Relaxed structures from a DFT study of Mn substituting for Si at the (101) twin boundary in MnP-type NiSi

They can include metastable forms and reference structures, such as a clean host or a free molecule. Learned potentials proposed many of the starting structures, and made any amorphous part.

A periodic cell (MnNi112Si111, net moment 4.8 μB), relaxed in r2SCAN with the first 40 atoms held:
224
Lattice="6.6893 7.5588 0 -6.6893 7.5588 0 0 0 26.6576" pbc="T T T"
Si -4.18 5.128 0.208
Si 2.509 5.129 0.208
Si -0.836 4.463 0.3
Ni -2.244 6.385 0.345
Ni 0.572 6.385 0.345
Ni 4.445 6.385 0.345
Si -0.836 12.023 0.3
Ni 0.572 13.943 0.345
Ni -2.636 4.137 1.7
Ni 0.964 4.137 1.699
Ni -2.636 11.696 1.7
Ni 0.964 11.696 1.699
Si 0.841 1.821 1.822
Ni -4.182 7.773 1.778
Ni 2.507 7.773 1.778
Si -2.514 9.378 1.822
Si 0.841 9.38 1.822
Si 4.175 9.378 1.822
Ni -0.835 7.816 1.908
Ni 5.854 7.816 1.908
Ni -0.835 4.036 24.75
Ni -0.835 11.595 24.75
Si -2.514 5.599 24.836
Si 0.841 5.6 24.835
Si 4.175 5.599 24.836
Si 0.841 13.159 24.835
Ni 2.507 3.994 24.88
Ni 2.507 11.553 24.88
Ni -5.725 7.917 24.958
Ni -2.636 7.916 24.958
Ni 0.964 7.916 24.958
Ni 4.053 7.916 24.958
Ni -2.244 2.605 26.313
Ni 0.572 2.605 26.313
Ni -2.244 10.165 26.313
Ni 0.572 10.164 26.313
Si -0.836 8.243 26.357
Si 5.853 8.243 26.357
Si -4.18 8.908 26.449
Si 2.509 8.908 26.449
Si -2.507 6.303 2.585
Si 0.83 6.303 2.585
Si 4.183 6.305 2.585
Si 0.833 13.862 2.584
Si -0.837 4.368 3.195
Si -0.837 11.929 3.195
Si 2.508 4.405 3.317
Si 2.509 11.962 3.316
Si -4.179 8.863 3.827
Si 2.504 8.863 3.827
Si -0.834 1.303 3.883
Si -0.84 8.861 3.884
Ni -2.505 2.866 4.025
Ni 0.832 2.868 4.024
Ni -2.505 10.427 4.026
Ni 0.827 10.427 4.024
Ni -4.18 6.61 4.135
Ni -0.84 6.573 4.141
Ni 2.505 6.611 4.132
Ni -0.835 14.133 4.138
Ni -5.838 8.215 5.45
Ni 0.834 8.214 5.45
Ni 4.175 8.223 5.444
Ni -0.836 4.37 5.503
Ni 2.512 4.373 5.545
Ni -2.515 8.222 5.461
Ni -0.838 11.932 5.504
Ni 2.509 11.929 5.543
Si -2.507 5.962 5.697
Si 0.837 5.95 5.688
Si 4.183 5.959 5.685
Si 0.834 13.509 5.688
Si -2.507 2.866 6.295
Si 0.834 2.859 6.293
Si -2.506 10.429 6.301
Si 0.832 10.417 6.293
Si -4.174 8.503 7.037
Si -0.844 8.497 7.031
Si 2.505 8.498 7.019
Si 5.857 8.492 7.014
Si -0.849 5.393 7.638
Si -4.172 5.4 7.652
Si 2.52 5.42 7.674
Si -0.853 12.972 7.66
Ni -5.843 6.982 7.783
Ni -2.509 6.982 7.838
Ni 0.819 6.982 7.783
Ni 4.18 7 7.763
Ni -0.836 3.139 7.851
Ni 2.499 3.145 7.868
Ni -0.83 10.702 7.862
Ni 2.505 10.7 7.856
Ni -2.507 4.742 9.197
Ni 0.821 4.746 9.197
Ni 4.182 4.751 9.177
Ni 0.847 12.306 9.198
Ni -0.725 0.96 9.261
Ni -4.173 8.483 9.311
Ni -0.842 8.482 9.31
Ni 2.394 8.519 9.264
Si 4.18 9.943 9.43
Si -2.507 10.049 9.441
Si 0.869 2.523 9.51
Si 0.8 10.084 9.51
Si -5.877 6.937 10.023
Si 0.857 6.935 10.023
Si -2.509 6.971 10.156
Mn 4.18 7.089 10.255
Si 2.516 5.083 10.746
Si -0.845 12.643 10.747
Si -4.165 5.027 10.752
Si -0.853 5.027 10.753
Ni -2.509 3.481 11.411
Ni -2.509 11.099 11.418
Si -0.816 1.931 11.48
Si -4.182 9.524 11.514
Si -0.837 9.523 11.513
Si 2.486 9.491 11.482
Ni 0.843 3.585 11.579
Ni -4.334 7.193 11.644
Ni -0.685 7.193 11.645
Ni 0.826 11.145 11.579
Ni 2.215 7.209 11.776
Ni 6.145 7.208 11.778
Ni -3.862 4.932 12.993
Ni -1.155 4.933 12.993
Ni 2.793 4.954 13
Si -2.51 6.89 13.011
Si 4.179 6.924 12.988
Ni -1.122 12.513 13
Si 0.793 6.071 13.158
Si 0.88 13.629 13.157
Si 0.841 2.38 13.539
Si 0.832 9.939 13.539
Si -2.509 3.081 13.638
Si -2.51 10.663 13.631
Ni -3.892 8.736 13.678
Ni -1.125 8.737 13.678
Ni 2.781 8.751 13.693
Ni 5.58 8.752 13.692
Ni -0.703 3.41 15.034
Ni 2.377 3.41 15.031
Ni -0.705 10.968 15.03
Ni 2.375 10.969 15.035
Ni -5.851 7.328 15.096
Ni 0.83 7.328 15.096
Si -4.177 5.727 15.162
Si -0.842 5.726 15.163
Si 2.505 5.728 15.164
Ni -2.509 7.291 15.238
Ni 4.181 7.291 15.227
Si -0.835 13.285 15.166
Si -0.836 1.244 15.923
Si -4.179 8.805 15.916
Si -0.839 8.805 15.915
Si 2.508 8.801 15.924
Si -2.508 3.183 16.522
Si -2.508 10.745 16.522
Si 0.838 3.149 16.649
Si 0.833 10.708 16.649
Si -2.509 6.255 17.222
Si 0.837 6.255 17.16
Si 4.181 6.255 17.214
Si 0.834 13.814 17.16
Ni -0.84 4.688 17.355
Ni 2.515 4.69 17.36
Ni -0.842 12.248 17.36
Ni 2.512 12.248 17.355
Ni -5.852 8.503 17.468
Ni -2.507 8.541 17.47
Ni 0.832 8.503 17.467
Ni 4.183 8.538 17.471
Ni -2.509 3.192 18.83
Ni -4.188 6.906 18.786
Ni -0.831 6.903 18.791
Ni 2.503 6.906 18.787
Ni 5.857 6.904 18.791
Ni -2.509 10.751 18.832
Ni 0.834 3.195 18.876
Ni 0.834 10.754 18.876
Si -0.839 1.605 19.024
Si -4.181 9.172 19.012
Si -0.839 9.164 19.025
Si 2.508 9.171 19.011
Si -0.84 4.699 19.63
Si 2.512 4.705 19.627
Si -0.84 12.258 19.632
Si 2.511 12.264 19.625
Si -5.857 6.627 20.363
Si -2.506 6.633 20.358
Si 0.833 6.627 20.363
Si 4.183 6.633 20.359
Si 0.836 2.161 20.98
Si -2.507 9.728 20.966
Si 0.836 9.72 20.979
Si 4.182 9.728 20.965
Ni -4.179 8.138 21.115
Ni 2.51 8.138 21.115
Ni -2.514 4.43 21.198
Ni 0.841 4.426 21.202
Ni -0.836 8.139 21.157
Ni 5.853 8.139 21.157
Ni -2.514 11.988 21.2
Ni 0.842 11.985 21.203
Ni -0.839 2.791 22.518
Ni -0.839 10.349 22.519
Ni -4.18 10.386 22.524
Ni 2.509 10.386 22.524
Ni -5.859 6.641 22.63
Ni -2.505 6.641 22.631
Ni 0.83 6.641 22.63
Ni 4.185 6.642 22.631
Si -4.181 5.078 22.829
Si -0.838 5.078 22.772
Si 2.508 5.079 22.829
Si -0.837 12.637 22.773
Si -4.181 8.18 23.343
Si 2.509 8.18 23.343
Si -0.837 8.144 23.465
Si 5.852 8.144 23.465
Si 0.832 2.522 24.072
Si -2.506 10.081 24.074
Si 0.832 10.081 24.073
Si 4.183 10.081 24.073

A periodic cell (MnNi112Si111, net moment 4.6 μB), relaxed in r2SCAN with the first 40 atoms held:
224
Lattice="6.6893 7.5588 0 -6.6893 7.5588 0 0 0 26.6576" pbc="T T T"
Si -4.18 5.128 0.208
Si 2.509 5.129 0.208
Si -0.836 4.463 0.3
Ni -2.244 6.385 0.345
Ni 0.572 6.385 0.345
Ni 4.445 6.385 0.345
Si -0.836 12.023 0.3
Ni 0.572 13.943 0.345
Ni -2.636 4.137 1.7
Ni 0.964 4.137 1.699
Ni -2.636 11.696 1.7
Ni 0.964 11.696 1.699
Si 0.841 1.821 1.822
Ni -4.182 7.773 1.778
Ni 2.507 7.773 1.778
Si -2.514 9.378 1.822
Si 0.841 9.38 1.822
Si 4.175 9.378 1.822
Ni -0.835 7.816 1.908
Ni 5.854 7.816 1.908
Ni -0.835 4.036 24.75
Ni -0.835 11.595 24.75
Si -2.514 5.599 24.836
Si 0.841 5.6 24.835
Si 4.175 5.599 24.836
Si 0.841 13.159 24.835
Ni 2.507 3.994 24.88
Ni 2.507 11.553 24.88
Ni -5.725 7.917 24.958
Ni -2.636 7.916 24.958
Ni 0.964 7.916 24.958
Ni 4.053 7.916 24.958
Ni -2.244 2.605 26.313
Ni 0.572 2.605 26.313
Ni -2.244 10.165 26.313
Ni 0.572 10.164 26.313
Si -0.836 8.243 26.357
Si 5.853 8.243 26.357
Si -4.18 8.908 26.449
Si 2.509 8.908 26.449
Si -2.506 6.304 2.584
Si 0.833 6.302 2.584
Si 4.183 6.303 2.585
Si 0.831 13.861 2.584
Si -0.836 4.368 3.191
Si -0.836 11.927 3.195
Si 2.508 4.402 3.315
Si 2.507 11.963 3.314
Si -4.181 8.863 3.827
Si 2.507 8.861 3.83
Si -0.839 1.303 3.882
Si -0.832 8.862 3.882
Ni -2.506 2.866 4.026
Ni 0.829 2.867 4.023
Ni -2.502 10.425 4.024
Ni 0.831 10.426 4.028
Ni -4.184 6.61 4.131
Ni -0.833 6.574 4.137
Ni 2.506 6.609 4.135
Ni -0.836 14.133 4.14
Ni -5.852 8.218 5.45
Ni -2.506 8.216 5.445
Ni -0.83 4.368 5.499
Ni 2.509 4.37 5.542
Ni 0.843 8.218 5.463
Ni 4.176 8.214 5.457
Ni -0.834 11.928 5.504
Ni 2.509 11.926 5.54
Si -2.504 5.949 5.673
Si 4.182 5.95 5.684
Si 0.839 5.958 5.695
Si 0.835 13.518 5.694
Si -2.503 2.86 6.293
Si 0.835 2.862 6.296
Si -2.505 10.417 6.293
Si 0.83 10.425 6.303
Si -4.184 8.501 7.005
Si -0.832 8.495 7.03
Si 2.507 8.499 7.035
Si 5.858 8.49 7.027
Si -4.181 5.412 7.633
Si -0.843 5.399 7.629
Si -0.828 12.957 7.641
Si 2.509 5.403 7.657
Ni -5.854 6.986 7.823
Ni -2.507 6.991 7.767
Ni 0.836 6.987 7.821
Ni 4.18 6.985 7.785
Ni -0.837 3.135 7.862
Ni 2.515 3.144 7.86
Ni -0.85 10.696 7.872
Ni 2.516 10.7 7.868
Ni -2.527 4.738 9.181
Ni 0.815 4.804 9.177
Ni 4.2 4.754 9.193
Ni -4.183 8.495 9.243
Ni 0.869 12.344 9.191
Ni -0.817 8.493 9.299
Ni 2.499 8.483 9.304
Ni 5.854 8.471 9.292
Si 0.841 10.057 9.444
Si 0.832 2.501 9.453
Si 4.184 10.04 9.49
Si -2.508 10.066 9.537
Si 4.178 6.94 10.019
Si -2.531 6.984 9.994
Si 0.836 6.984 10.145
Si -5.8 7.035 10.153
Si 2.501 4.98 10.746
Si -0.89 5.117 10.728
Si -0.778 12.646 10.733
Si -4.165 5.01 10.764
Ni 0.67 3.637 11.386
Ni 0.827 11.085 11.425
Si -0.815 1.936 11.495
Ni -2.461 3.555 11.546
Si -0.867 9.53 11.51
Si 2.526 9.531 11.507
Mn -4.214 9.61 11.527
Ni -0.999 7.227 11.637
Ni 2.638 7.193 11.633
Ni 5.731 7.205 11.633
Ni -2.388 11.245 11.596
Ni -3.999 7.125 11.659
Ni 2.22 4.92 12.97
Ni -0.594 4.999 13.009
Si -5.809 6.928 13.008
Si 0.832 6.882 13.015
Ni -0.502 12.549 13.002
Ni 2.244 12.493 13.004
Si 4.188 6.119 13.09
Si -2.52 6.207 13.167
Si -2.525 9.93 13.52
Si 4.187 9.967 13.533
Si 0.836 3.082 13.578
Si 0.84 10.659 13.639
Ni -0.552 1.173 13.673
Ni -0.547 8.738 13.678
Ni 2.238 8.735 13.668
Ni -4.448 8.713 13.765
Ni -0.957 3.416 15.02
Ni 2.62 3.407 15.047
Ni -0.978 10.965 15.017
Ni 2.644 10.97 15.035
Si 2.509 5.716 15.138
Ni 4.173 7.32 15.077
Ni -2.522 7.35 15.138
Si -4.185 5.733 15.164
Si -0.846 5.746 15.169
Ni 0.852 7.295 15.233
Si -0.854 13.278 15.168
Ni -5.872 7.277 15.252
Si -0.84 1.244 15.907
Si -0.828 8.804 15.913
Si 2.513 8.808 15.909
Si -4.198 8.805 15.969
Si 0.824 3.179 16.528
Si 0.831 10.744 16.519
Si -2.499 3.149 16.644
Si -2.511 10.708 16.645
Si 4.175 6.25 17.151
Si -2.507 6.253 17.171
Si 0.838 6.257 17.213
Si 0.824 13.804 17.228
Ni -0.828 4.691 17.362
Ni 2.496 4.686 17.357
Ni -0.84 12.239 17.364
Ni 2.503 12.248 17.36
Ni 0.812 0.975 17.489
Ni -2.498 8.507 17.479
Ni 0.841 8.542 17.469
Ni 4.182 8.5 17.461
Ni 0.827 3.19 18.839
Ni -4.181 6.904 18.79
Ni -0.839 6.902 18.794
Ni 2.515 6.905 18.785
Ni 5.835 6.899 18.797
Ni 0.834 10.751 18.831
Ni -2.51 3.196 18.874
Ni -2.51 10.749 18.876
Si -0.847 1.603 19.033
Si -4.188 9.169 19.012
Si -0.832 9.163 19.027
Si 2.508 9.171 19.009
Si -0.833 4.7 19.634
Si 2.504 4.7 19.624
Si -0.838 12.254 19.634
Si 2.504 12.263 19.627
Si -5.862 6.632 20.359
Si -2.507 6.63 20.363
Si 0.836 6.631 20.359
Si 4.178 6.622 20.367
Si 0.834 2.166 20.969
Si -2.509 9.717 20.981
Si 0.836 9.728 20.965
Si 4.18 9.721 20.98
Ni -4.184 8.136 21.117
Ni 2.508 8.139 21.116
Ni -2.515 4.427 21.203
Ni 0.842 4.428 21.2
Ni -0.833 8.138 21.157
Ni 5.851 8.138 21.16
Ni -2.518 11.981 21.206
Ni 0.84 11.988 21.199
Ni -0.837 2.79 22.519
Ni -0.836 10.349 22.519
Ni -4.184 10.384 22.526
Ni 2.505 10.386 22.524
Ni -5.862 6.641 22.631
Ni -2.505 6.64 22.631
Ni 0.831 6.641 22.631
Ni 4.183 6.64 22.633
Si -4.183 5.079 22.829
Si -0.837 5.078 22.772
Si 2.506 5.077 22.83
Si -0.838 12.636 22.772
Si -4.182 8.178 23.343
Si 2.507 8.18 23.343
Si -0.836 8.144 23.465
Si 5.852 8.145 23.466
Si 0.831 2.521 24.073
Si -2.506 10.081 24.073
Si 0.831 10.08 24.073
Si 4.183 10.082 24.074

A periodic cell (MnNi112Si111, net moment 4.6 μB), relaxed in r2SCAN with the first 40 atoms held:
224
Lattice="6.6893 7.5588 0 -6.6893 7.5588 0 0 0 26.6576" pbc="T T T"
Si -4.18 5.128 0.208
Si 2.509 5.129 0.208
Si -0.836 4.463 0.3
Ni -2.244 6.385 0.345
Ni 0.572 6.385 0.345
Ni 4.445 6.385 0.345
Si -0.836 12.023 0.3
Ni 0.572 13.943 0.345
Ni -2.636 4.137 1.7
Ni 0.964 4.137 1.699
Ni -2.636 11.696 1.7
Ni 0.964 11.696 1.699
Si 0.841 1.821 1.822
Ni -4.182 7.773 1.778
Ni 2.507 7.773 1.778
Si -2.514 9.378 1.822
Si 0.841 9.38 1.822
Si 4.175 9.378 1.822
Ni -0.835 7.816 1.908
Ni 5.854 7.816 1.908
Ni -0.835 4.036 24.75
Ni -0.835 11.595 24.75
Si -2.514 5.599 24.836
Si 0.841 5.6 24.835
Si 4.175 5.599 24.836
Si 0.841 13.159 24.835
Ni 2.507 3.994 24.88
Ni 2.507 11.553 24.88
Ni -5.725 7.917 24.958
Ni -2.636 7.916 24.958
Ni 0.964 7.916 24.958
Ni 4.053 7.916 24.958
Ni -2.244 2.605 26.313
Ni 0.572 2.605 26.313
Ni -2.244 10.165 26.313
Ni 0.572 10.164 26.313
Si -0.836 8.243 26.357
Si 5.853 8.243 26.357
Si -4.18 8.908 26.449
Si 2.509 8.908 26.449
Si -2.507 6.304 2.584
Si 0.833 6.303 2.584
Si 4.184 6.303 2.585
Si 0.83 13.861 2.584
Si -0.836 4.369 3.191
Si -0.837 11.927 3.194
Si 2.508 4.405 3.316
Si 2.507 11.963 3.313
Si -4.185 8.863 3.826
Si 2.511 8.864 3.826
Si -0.835 1.302 3.885
Si -0.837 8.864 3.882
Ni -2.503 2.867 4.026
Ni 0.829 2.868 4.027
Ni -2.507 10.426 4.024
Ni 0.831 10.427 4.022
Ni -4.186 6.611 4.131
Ni -0.835 6.576 4.136
Ni 2.507 6.611 4.133
Ni -0.836 14.134 4.14
Ni -2.521 8.22 5.446
Ni 0.848 8.222 5.45
Ni -0.833 4.371 5.498
Ni 2.51 4.372 5.545
Ni -5.846 8.221 5.463
Ni 4.177 8.217 5.457
Ni -0.833 11.932 5.502
Ni 2.506 11.93 5.54
Si -2.509 5.953 5.673
Si 0.838 5.963 5.693
Si 4.184 5.953 5.684
Si 0.834 13.52 5.695
Si -2.508 2.863 6.292
Si 0.837 2.87 6.301
Si -2.508 10.421 6.293
Si 0.832 10.425 6.296
Si -4.184 8.506 7.035
Si -0.832 8.499 7.001
Si 2.505 8.5 7.032
Si 5.856 8.497 7.03
Si -4.175 5.41 7.643
Si -0.838 5.408 7.618
Si -0.839 12.959 7.644
Si 2.497 5.411 7.653
Ni -5.858 6.992 7.821
Ni -2.51 6.995 7.767
Ni 0.832 6.991 7.822
Ni 4.181 6.989 7.784
Ni -0.844 3.142 7.863
Ni 2.521 3.146 7.876
Ni -0.844 10.705 7.855
Ni 2.509 10.701 7.866
Ni -2.483 4.744 9.181
Ni 0.801 4.791 9.191
Ni 4.167 4.761 9.193
Ni -0.832 8.501 9.243
Ni 0.856 12.367 9.177
Ni -0.824 0.93 9.304
Ni -4.198 8.498 9.298
Ni 2.51 8.478 9.292
Si 0.832 2.504 9.444
Si 4.18 10.046 9.49
Si -2.509 10.072 9.536
Si 0.842 10.065 9.453
Si 4.187 6.946 10.019
Si -2.484 6.99 9.994
Si -5.852 6.989 10.145
Si 0.784 7.041 10.152
Si -4.125 5.122 10.728
Si 2.451 5.094 10.733
Si -0.827 12.547 10.747
Si -0.848 5.019 10.766
Ni 0.845 3.532 11.425
Ni 1.002 11.203 11.387
Si -0.853 1.977 11.507
Ni -2.554 3.562 11.546
Si -4.151 9.536 11.509
Si 2.487 9.502 11.494
Mn -0.803 9.618 11.528
Ni -4.017 7.232 11.636
Ni 2.631 7.212 11.632
Ni 5.726 7.199 11.633
Ni -2.631 11.25 11.595
Ni -1.016 7.134 11.659
Ni -0.571 4.941 13.005
Ni -4.42 5.005 13.009
Ni 2.176 4.998 13.002
Si -5.846 6.888 13.015
Si 0.793 6.936 13.008
Ni -0.548 12.485 12.97
Si 4.175 6.128 13.09
Si -2.496 6.215 13.165
Si -2.492 9.938 13.52
Si 4.177 9.975 13.533
Si 0.835 3.106 13.638
Si 0.839 10.648 13.579
Ni -0.565 1.182 13.667
Ni -4.468 8.744 13.679
Ni 2.227 8.739 13.673
Ni -0.57 8.719 13.765
Ni -0.97 3.418 15.034
Ni 2.651 3.412 15.019
Ni -0.946 10.972 15.047
Ni 2.631 10.98 15.022
Ni 4.188 7.325 15.079
Ni -2.495 7.356 15.138
Si -0.838 13.28 15.138
Si -0.833 5.739 15.165
Si 2.526 5.725 15.169
Si -4.172 5.751 15.169
Ni -5.868 7.3 15.234
Ni 0.855 7.283 15.252
Si -0.839 1.255 15.908
Si -4.187 8.809 15.914
Si 2.515 8.808 15.907
Si -0.817 8.812 15.969
Si 0.841 3.191 16.519
Si 0.849 10.743 16.529
Si -2.514 3.155 16.644
Si -2.503 10.713 16.645
Si -2.508 6.258 17.171
Si 0.85 6.251 17.228
Si 4.189 6.255 17.152
Si 0.835 13.821 17.213
Ni -0.829 4.694 17.36
Ni 2.515 4.685 17.364
Ni -0.822 12.25 17.358
Ni 2.503 12.255 17.362
Ni 0.831 0.988 17.468
Ni -2.514 8.513 17.479
Ni 0.861 8.539 17.488
Ni 4.185 8.505 17.461
Ni 0.834 3.196 18.832
Ni -4.179 6.91 18.791
Ni -0.836 6.905 18.794
Ni 2.526 6.906 18.793
Ni 5.846 6.905 18.79
Ni 0.842 10.752 18.839
Ni -2.506 3.2 18.874
Ni -2.506 10.753 18.877
Si -0.837 1.608 19.023
Si -4.187 9.176 19.014
Si -0.83 9.165 19.026
Si 2.519 9.173 19.019
Si -0.83 4.703 19.632
Si 2.511 4.705 19.629
Si -0.831 12.257 19.629
Si 2.507 12.268 19.629
Si -5.859 6.634 20.36
Si -2.504 6.632 20.363
Si 0.84 6.635 20.36
Si 4.19 6.625 20.367
Si 0.837 2.172 20.965
Si -2.504 9.719 20.98
Si 0.839 9.728 20.969
Si 4.186 9.724 20.979
Ni -4.182 8.14 21.116
Ni 2.515 8.139 21.118
Ni -2.512 4.43 21.203
Ni 0.844 4.432 21.199
Ni -0.83 8.14 21.158
Ni 5.856 8.142 21.157
Ni -2.509 11.984 21.206
Ni 0.843 11.989 21.2
Ni -0.834 2.793 22.519
Ni -0.834 10.349 22.52
Ni -4.182 10.386 22.525
Ni 2.508 10.386 22.525
Ni -5.859 6.643 22.631
Ni -2.503 6.642 22.631
Ni 0.833 6.643 22.632
Ni 4.188 6.641 22.633
Si -4.181 5.08 22.829
Si -0.835 5.08 22.773
Si 2.509 5.079 22.829
Si -0.835 12.636 22.774
Si -4.181 8.18 23.343
Si 2.509 8.18 23.345
Si -0.835 8.145 23.465
Si 5.854 8.146 23.465
Si 0.833 2.522 24.073
Si -2.505 10.082 24.073
Si 0.833 10.081 24.074
Si 4.184 10.082 24.074

A slab (MnNi112Si111, net moment 4.4 μB), relaxed in r2SCAN with the first 40 atoms held:
224
Lattice="6.6893 7.5588 0 -6.6893 7.5588 0 0 0 38.27" pbc="T T F"
Ni -0.835 4.032 16.086
Ni -0.835 11.591 16.086
Ni 2.51 3.987 16.232
Si -2.513 5.596 16.167
Si 0.843 5.596 16.166
Si 4.176 5.596 16.167
Ni 2.51 11.546 16.232
Si 0.843 13.155 16.166
Ni -5.717 7.916 16.297
Ni -2.641 7.917 16.297
Ni 0.972 7.916 16.297
Ni 4.048 7.916 16.297
Ni -2.233 2.606 17.647
Ni 0.563 2.605 17.648
Ni -2.233 10.165 17.647
Ni 0.563 10.163 17.648
Si -0.835 8.24 17.679
Si 5.854 8.24 17.679
Si -4.179 8.942 17.774
Si 2.51 8.942 17.774
Si -4.178 5.164 18.203
Si 2.511 5.164 18.203
Si -0.835 4.461 18.295
Ni -2.232 6.383 18.331
Ni 0.562 6.382 18.329
Ni 4.457 6.383 18.331
Si -0.835 12.02 18.295
Ni 0.562 13.941 18.329
Ni -2.638 4.144 19.686
Ni 0.971 4.143 19.681
Ni -2.638 11.704 19.686
Ni 0.971 11.702 19.681
Si 0.845 1.825 19.814
Ni -4.18 7.777 19.752
Ni 2.509 7.777 19.752
Si -2.514 9.383 19.81
Si 0.845 9.383 19.814
Si 4.175 9.383 19.81
Ni -0.833 7.823 19.89
Ni 5.856 7.823 19.89
Ni -0.836 3.483 6.493
Ni 2.509 3.48 6.497
Si -4.18 5.721 6.549
Si 2.511 5.721 6.549
Ni -5.849 7.279 6.548
Ni -2.511 7.28 6.549
Ni 0.841 7.28 6.548
Ni 4.179 7.28 6.549
Ni -0.835 11.041 6.493
Ni 2.509 11.039 6.497
Si -0.835 5.725 6.551
Si -0.835 13.283 6.551
Si -0.835 1.274 7.085
Si -4.181 8.833 7.094
Si -0.836 8.832 7.086
Si 2.51 8.832 7.095
Si -2.506 3.148 7.88
Si 0.835 3.148 7.88
Si -2.506 10.707 7.88
Si 0.835 10.706 7.88
Si -2.506 6.268 8.539
Si 0.837 6.268 8.539
Si 4.184 6.268 8.539
Si 0.837 13.827 8.539
Ni -0.835 4.716 8.749
Ni 2.51 4.717 8.748
Ni -0.835 12.275 8.749
Ni 2.51 12.276 8.748
Ni 0.831 0.975 8.788
Ni -2.503 8.533 8.788
Ni 0.832 8.533 8.788
Ni 4.187 8.533 8.788
Ni -4.18 6.922 10.15
Ni 2.51 6.922 10.15
Ni -2.508 3.211 10.178
Ni 0.836 3.211 10.178
Ni -0.835 6.92 10.156
Ni 5.854 6.92 10.156
Ni -2.508 10.77 10.178
Ni 0.836 10.77 10.178
Si -0.837 1.619 10.32
Si -4.181 9.183 10.303
Si -0.837 9.178 10.32
Si 2.508 9.183 10.303
Si -0.834 4.714 10.988
Si 2.511 4.719 10.983
Si -0.834 12.272 10.988
Si 2.511 12.278 10.983
Si -5.854 6.638 11.704
Si -2.505 6.638 11.705
Si 0.835 6.638 11.704
Si 4.184 6.638 11.705
Si 0.837 2.176 12.283
Si -2.505 9.734 12.283
Si 0.837 9.735 12.283
Si 4.184 9.734 12.283
Ni -4.18 8.157 12.445
Ni 2.51 8.157 12.445
Ni -0.833 8.156 12.487
Ni 5.856 8.156 12.488
Ni -2.512 4.43 12.55
Ni 0.845 4.431 12.551
Ni -2.512 11.989 12.55
Ni 0.845 11.99 12.551
Ni -0.836 2.787 13.849
Ni -0.836 10.346 13.848
Ni -4.18 10.383 13.854
Ni 2.509 10.383 13.854
Ni -5.858 6.643 13.975
Ni -2.504 6.643 13.975
Ni 0.832 6.643 13.975
Ni 4.186 6.643 13.975
Si -0.836 5.077 14.112
Si -0.835 12.636 14.112
Si -4.18 5.074 14.173
Si 2.51 5.074 14.173
Si -4.18 8.181 14.673
Si 2.51 8.181 14.674
Si -0.835 8.146 14.798
Si 5.854 8.145 14.798
Si 0.835 2.522 15.406
Si -2.506 10.081 15.405
Si 0.834 10.081 15.405
Si 4.183 10.08 15.405
Si -2.504 6.311 20.571
Si 0.835 6.308 20.569
Si 4.185 6.31 20.573
Si 0.832 13.866 20.57
Si -0.832 4.372 21.175
Si -0.834 11.93 21.18
Si 2.507 4.408 21.305
Si 2.509 11.967 21.301
Si -4.183 8.863 21.811
Si 2.513 8.864 21.808
Si -0.833 1.302 21.872
Si -0.835 8.866 21.869
Ni -2.5 2.869 22.007
Ni 0.83 2.868 22.012
Ni -2.506 10.429 22.011
Ni 0.834 10.43 22.005
Ni -4.184 6.613 22.12
Ni -0.831 6.578 22.125
Ni 2.508 6.612 22.122
Ni -0.834 14.134 22.13
Ni -2.519 8.221 23.433
Ni 0.853 8.221 23.438
Ni 4.176 8.215 23.437
Ni -0.828 4.374 23.482
Ni 2.503 4.375 23.533
Ni -5.844 8.218 23.453
Ni -0.829 11.936 23.489
Ni 2.509 11.939 23.528
Si 4.181 5.949 23.675
Si -2.504 5.955 23.664
Si 0.839 5.967 23.69
Si 0.839 13.523 23.689
Si -2.505 2.857 24.273
Si 0.838 2.863 24.288
Si -2.512 10.422 24.279
Si 0.838 10.426 24.278
Si -4.181 8.504 25.027
Si -0.824 8.508 24.985
Si 2.506 8.502 25.019
Si 5.853 8.494 25.016
Si -4.162 5.421 25.638
Si -0.831 5.404 25.605
Si -0.833 12.967 25.634
Si 2.483 5.404 25.657
Ni -0.844 3.145 25.841
Ni -5.85 6.994 25.827
Ni -2.491 7.003 25.758
Ni 0.829 6.986 25.832
Ni 4.173 6.985 25.763
Ni -0.843 10.714 25.828
Ni 2.516 10.713 25.843
Ni 2.516 3.144 25.863
Ni 4.171 4.729 27.166
Ni -2.465 4.753 27.185
Ni 0.777 4.793 27.214
Ni -0.803 8.502 27.23
Ni 0.867 12.39 27.172
Ni -4.193 8.489 27.296
Ni 2.502 8.467 27.281
Ni 5.849 8.475 27.289
Si 0.825 2.499 27.413
Si 0.846 10.085 27.404
Si -2.475 10.054 27.537
Si 4.165 10.057 27.455
Si 4.172 6.905 27.994
Si -2.446 7.002 27.989
Si -5.84 6.991 28.189
Si 0.743 7.029 28.212
Si 2.474 5.051 28.738
Si -4.093 5.153 28.75
Si -0.848 12.528 28.743
Si -0.871 5.025 28.834
Ni 1.042 11.217 29.337
Si -0.883 1.982 29.387
Ni 0.83 3.506 29.427
Si -4.189 9.54 29.425
Si 2.474 9.488 29.426
Mn -0.691 9.621 29.531
Ni -2.579 3.562 29.602
Ni 2.651 7.19 29.619
Ni 5.669 7.192 29.63
Ni -2.613 11.181 29.635
Ni -3.91 7.239 29.692
Ni -1.158 7.148 29.816
Si 4.179 5.785 30.843
Ni -0.433 12.523 30.927
Ni -0.435 4.957 31.038
Ni 2.09 5.045 30.976
Si 0.801 6.922 31.047
Si -5.891 6.954 31.035
Ni 2.086 12.636 31.011
Si -2.521 5.72 31.054
Si -2.492 8.879 31.094
Si 4.165 9.452 31.343
Ni -0.382 1.354 31.443
Ni -4.649 8.791 31.524
Ni 2.069 8.773 31.511
Si 0.864 10.673 31.559
Si 0.958 3.176 31.725
Ni -0.363 8.749 31.724
